Calculated properties

HfH(cyclo[CCHCHCHCH])CpCl adsorbed on Hf/N-terminated HfN(100) was studied in rev-vdW-DF2, where its d(Hf_ads–N_surf), shortest equals 2.21 Å, its shortest bond from adsorbate Hf to surface Hf equals 3.17 Å, its d(C_ads–Hf_surf), shortest equals 2.35 Å, its d(Cl_ads–Hf_surf), shortest equals 2.56 Å, its d(H_ads–Hf_surf), shortest equals 1.99 Å and its longest hafnium-carbon bond length in the adsorbate equals 2.55 Å.

The etch step (*O)3SiF + CF4(g) → (*O)2SiF2 + *OCF3 (CF4 breaking the Si-O back bond) on OH-functionalized amorphous SiO2 at 4.1 OH/nm² (at the Si that starts bonded to F at 1.58, O at 1.60, O at 1.61 and O at 1.63 Å, whose 1.63 Å bond breaks, 1.45 nm² cell) was studied in r²SCAN+rVV10 (remark: not checked against measurements; one patch of a glass that a learned potential made; one site of one small amorphous model; the reference surface relaxed to a lower form; the surface is metastable, as it has a lower form), where its adsorption energy ΔE_ads of the unreacted species (more negative = more strongly bound) equals -0.36 eV and its relative energy of the product (separated reactants = 0) equals -1.50 eV.

Within ωB97M-V//ωB97X-D3(BJ), gaseous CoH(iPr-amd)⁻ (anion of: (N,N'-diisopropylacetamidinato)hydridocobalt) is found to have a 2S+1 (ground state) of 3.

Within DFT-PBEsol, a single Cu adatom on a coherently strained Ag bilayer on a substrate of Ru(0001) (remark: the same calculation in r2SCAN+rVV10 missed its lab check on metal adatoms; a lower site may have been missed; the adatom is metastable, as it's lower once it enters or rearranges the surface; the added element's arrangement is assumed) is found to have an adsorption energy referenced to the isolated gas-phase atom (negative if bound) of -2.713 eV.

Within transition-state theory with Eckart tunneling on ωB97M-V//ωB97X-D3(BJ), the gas-phase reaction Rh(C5H5)(C4H6) + HBr → Rh(CH2CHCHCH2)Br + C5H6 (remark: this method missed its lab check on rates) is found to have a log₁₀[k∞(100 °C)/(cm³ molec⁻¹ s⁻¹)] of -25.4, a log₁₀[k∞(200 °C)/(cm³ molec⁻¹ s⁻¹)] of -23.0, a log₁₀[k∞(300 °C)/(cm³ molec⁻¹ s⁻¹)] of -21.3 and a log₁₀[k∞(400 °C)/(cm³ molec⁻¹ s⁻¹)] of -20.2.

Within HSE06 on r²SCAN geometries, an O atom (bonded to 4 Zn; 2.65 Å from the defect) at an O vacancy with one H 3.5 Å away (charge -1; as H on metal; the missing O was bonded to 1 In and 3 Zn; the metals nearest to the vacant site are In at 1.6 Å, Zn at 1.9 Å, Zn at 2.6 Å, Zn at 2.6 Å and Zn at 3.0 Å) in amorphous In-Zn-O with In:Zn = 1:5 (remark: such values missed their lab check; a learned potential made the glass; metals trap two of the electrons, and in HSE06 such forms are almost never as stable as charge +1; includes a lasting rearrangement of the glass) is found to have a ¹⁷O QCC (C_Q) of 2.68 MHz.

The mean spectrum of 8 random O atoms in amorphous Ga-Zn-O with Ga:Zn = 1:5 (defect-free, quenched sample 2, 1 eV broadening, energy scale calibrated to ZnO's measured peak) was studied in r²SCAN with a full core hole (remark: such values missed their lab check; a learned potential made the glass), where its oxygen K-edge XAS onset (0.25 Mb cross-section threshold) equals 532.11 eV, its spectral centroid Ec of the oxygen K-edge absorption in the range 528 to 548 eV equals 538.65 eV, its oxygen K-edge absorption peak energy (1st of 2 peaks) equals 535.1 eV and its energy position of oxygen K-edge XANES peak 2 of 2 equals 537.1 eV.

Within LAK ΔSCF on r²SCAN geometries, an O atom (bonded to 2 Hf at 1.99 to 2.11 Å and 2 Zr at 2.14 to 2.82 Å; 3.3 Å from the defect's centre; 3.9 Å into the orthorhombic Hf0.5Zr0.5O2 from the electrode's outer plane that the polarization points towards) at N on O's site (1.5 Å outside the electrode's outer plane that the polarization points towards) in a stack of TiN(111)/orthorhombic Hf0.5Zr0.5O2/TiN(111) stack with 5.6 additional O atoms per nm² (remark: atoms' shifts narrowly missed their lab check; one small model of the interface; the oxide has a head-to-head domain wall; the shift's zero is unsure by a few tenths of an eV) is found to have an O 1s core-level binding energy shift, referenced to the mean line 3 to 5.5 Å from the metal in orthorhombic Hf0.5Zr0.5O2 without the defect of -0.30 eV.

Within HSE06 on r²SCAN geometries, an H atom (neighbours In at 1.91 Å (which has 4 O), In at 1.96 Å (5 O); nearest O at 2.62 and 2.71 Å) at an O vacancy holding one H (charge 0; as H on metal; the missing O was bonded to 4 In; nearest metals In at 1.8 Å, In at 2.4 Å, In at 2.7 Å, In at 2.7 Å and Zn at 3.4 Å) in amorphous In-Zn-O with In:Zn = 5:1 (remark: a learned potential made the glass; it may ionize in a larger cell; this form is never the stable one in HSE06) is found to have an integrated s spin density within the atom's PAW sphere of 0.014 electrons.

HfO2 (polar orthorhombic Pca2₁) doped with Sc on 6.25% of the cation sublattice and charge-balanced by vacancies on 1.56% of O sites (clamped to the polar phase's (001) plane at -2% biaxial strain, in its own lowest orientation, one quasi-random Hf30Sc2O63 cell) was studied in r²SCAN+rVV10, where its effective coordination number of scandium equals 6.2, its mean bond length at Sc sites equals 2.133 Å, its effective coordination number of hafnium equals 6.7, its mean bond length at Hf sites equals 2.125 Å, its effective coordination number of oxygen equals 3.4 and its mean bond length at O sites equals 2.125 Å.

An In atom (bonded to 6 O at 2.11 to 2.25 Å) in amorphous In-Ga-O with In:Ga = 2:1 (defect-free, quenched sample 5) was studied in r²SCAN with semicore states (remark: such values missed their lab check, which had only other elements; a learned potential made the glass), where its C_Q(¹¹⁵In) equals 205 MHz.

Within DD-PBE0 on HSE06 geometries, N on As's site next to Se on As's site in zinc-blende GaAs (space group F-43m) (charge 0, spin 1/2, about Cs symmetry, nucleus: Ga with 4 As at 2.45 to 2.47 Å, 7.61 Å from the atom with the most spin, mean of 2 alike) (remark: this charge is never the stable one; the cell is far too small for this state) is found to have a local spin population from Voronoi analysis of 0.016 electrons.

A vacancy–N defect pair (Vac_{Ge}–N_{Ge}) in α-germanium (at the measured lattice, charge -1) was studied in DFT-r2SCAN (remark: the ground state's spin is unsure), where its mean Bader charge on 3 Ge atoms at 4.8 Å from the defect centre equals -0.02 e, its net Bader charge of one germanium atom located 5.2 Å from the centre of the defect equals -0.02 e, its mean Bader charge on 2 Ge atoms at 6.0 Å from the defect centre equals -0.01 e and its net Bader charge of one germanium atom located 6.1 Å from the centre of the defect equals -0.02 e.

the reaction of Mo(CH2CHCH2)4 with HI to form Mo(CH2CHCH2)3I and CH3CHCH2 in the gas phase was studied in ωB97X-D3(BJ), where its Mo-I bond length in the first product (bond formed by the reaction) equals 2.72 Å, its Mayer bond order between the newly bonded Mo and I atoms in the first product equals 1.07, its Hirshfeld atomic charge of molybdenum in product 1 equals 0.51 e, its H-C bond length in the second product (bond formed by the reaction) equals 1.10 Å and its BO_Mayer(H–C) of the new bond in product 2 equals 0.96.

Within LAK on r²SCAN geometries, a Ga atom (bonded to 5 O; 3.08 Å from the defect) at an O vacancy holding one H (charge +1; as H on metal; the missing O was bonded to 3 Ga; nearest metals Ga at 1.7 Å, Ga at 2.7 Å, Ga at 2.8 Å, Ga at 3.1 Å and Ga at 3.4 Å) in amorphous Ga-Zn-O with Ga:Zn = 5:1 (remark: such values missed their lab check; a learned potential made the glass) is found to have a ⁷¹Ga QCC (C_Q) of 16.3 MHz.

The reaction Si-O + CH3OH → Si-OCH3 + H-O of one molecule with one Si-O bond in amorphous SiO2 with one OH group to six Si (modelled as Si36O75H6) (at the bond with the lowest transition state found) was studied in PBE0-D3(BJ) on r²SCAN+rVV10 geometries (remark: barely checked against measurements; the glass is a bond-switching model; probably about 0.2 eV too low, to judge by coupled cluster on molecules), where its activation barrier ΔE‡ referenced to the molecule's most stable precursor state at the bond equals 0.74 eV.

Within r²SCAN on HSE06 geometries, a La–F defect pair (La_{Zr}–F_{O}) in hafnium zirconate (space group No. 7) (polar orthorhombic phase, Hf and Zr in alternate (001) planes, charge -1, spin 1/2, on the O site with 1 Hf and 2 Zr at a mean 2.11 Å, about C1 symmetry, nucleus: Hf with 7 O at 2.04 to 2.25 Å, 3.48 Å from the atom with the most spin) (remark: this charge is never the stable one) is found to have a local spin population from Voronoi analysis of 0.009 electrons.

A F–F defect pair (F_{O}–F_{O}) in theta-aluminum(III) oxide (charge +1, spin 1/2, on the O site with 3 Al at a mean 1.83 Å and the O site with 3 Al at a mean 1.79 Å, about C1 symmetry, nucleus: O with 4 Al at 1.76 to 1.98 Å, 1.76 Å from the atom with the most spin) was studied in r²SCAN on HSE06 geometries (remark: this charge is never the stable one), where its e²qQ/h for ¹⁷O equals -0.62 MHz and its local spin population from Voronoi analysis equals 0.047 electrons.

2H-MoTe2 (P63/mmc) with Re on 3.12% of the Mo sites (4.1×10²⁰ cm⁻³) (bulk layered crystal, periodic array of neutral dopants, at the undoped r2SCAN+rVV10 lattice, site symmetry mm2, no spin-orbit coupling) was studied in r²SCAN on r²SCAN+rVV10 geometries (remark: not checked against measurements; another form is close in energy, and other methods may prefer it), where its calculated average energy above Ev of the dopant-induced gap band in the majority-spin channel equals 0.52 eV, its calculated E_bottom(in-gap impurity band, majority spin) − EV equals 0.47 eV, its calculated energy above Ev of the top of the majority-spin impurity band in the band gap equals 0.58 eV, its occupancy of the majority-spin in-gap impurity band equals 100 %, its proportion of the impurity-induced majority-spin gap states residing on rhenium equals 25 % and its weight of the majority-spin in-gap impurity band on the neighbors of Re equals 10 %.

Within LAK on r²SCAN geometries, an O atom (neighbours Ga at 1.91 Å (which has 4 O), Zn at 1.92 Å (4 O), Zn at 1.98 Å (4 O), Zn at 2.17 Å (4 O); 3.84 Å from the defect) at an O vacancy (charge 0; the missing O was bonded to 2 Ga and 1 Zn; nearest metals Ga at 1.5 Å, Ga at 1.7 Å, Ga at 3.5 Å, Ga at 3.6 Å and Zn at 3.6 Å) in amorphous Ga-Zn-O with Ga:Zn = 1:1 (remark: such values missed their lab check; a learned potential made the glass; includes a lasting rearrangement of the glass; the sign means little, as η is near 1) is found to have a ¹⁷O QCC (C_Q) of -2.27 MHz and an asymmetry parameter η of the electric field gradient tensor of 0.96.

Within DFT-r2SCAN, F at the fcc Cu Σ13 (431)[-111] symmetric tilt boundary (substituting on the most compressed Cu site, one solute atom per 0.98 nm²) (remark: this method missed its lab check) is found to have a segregation energy from substitutional solution in bulk copper (negative when the solute is bound) of -0.22 eV.

An interstitial Cl atom (Cl_{i}) in zinc-blende boron monoarsenide (charge +1, no free-carrier scattering) was studied in PBEsol (partly with r²SCAN force constants) + T-matrix and Boltzmann transport (remark: the same calculation in r2SCAN missed its lab check on dopants that give free carriers; from a small supercell, whose images affect the defect strongly; rough, as an atom is too loosely held to be harmonic), where its κL at 300 K with 1 × 10¹⁷ defects/cm³ equals 1230 W/m·K, its kL (300 K, defect conc. 1e18 cm⁻³) equals 1070 W/m·K, its κph (T = 300 K, n_def = 1 × 10¹⁹ cm⁻³) equals 519 W/m·K, its lattice contribution to the thermal conductivity at 300 K with 1 × 10²⁰ defects per cm³ equals 146 W/m·K and its phononic thermal conductivity at 300 K with 1 × 10²¹ defects per cubic centimetre equals 51.0 W/m·K.

Within binary-encounter-Bethe (BEB) theory on G0W0 levels//ωB97X-D3(BJ), gaseous GeCp2 (name: bis(cyclopentadienyl)germanium) (remark: not checked against measurements) is found to have an electron-impact ionization rate constant (Maxwellian EEDF, Te = 2 eV) of 1.6e-15 m³/s, an electron-impact ionization rate constant (Maxwellian EEDF, Te = 3 eV) of 9.9e-15 m³/s, an electron-impact ionization rate constant (Maxwellian EEDF, Te = 5 eV) of 5.2e-14 m³/s and an electron-impact ionization rate constant (Maxwellian EEDF, Te = 10 eV) of 2.3e-13 m³/s.

Vacancy-assisted Fe migration in moly disilicide (space group No. 139) (on Mo's site, paired with a vacancy of Mo) was studied in DFT-r2SCAN, where its net Bader charge of the Fe atom in the transition state equals -0.04 e, its magnetic moment of Fe at the transition state equals 1.46 Bohr magnetons, its defect relaxation volume in the saddle-point configuration equals 3.6 Å^3, its d_min(Fe-Si) at the TS equals 2.46 Å and its d_min(Fe-Mo) at the TS equals 3.09 Å.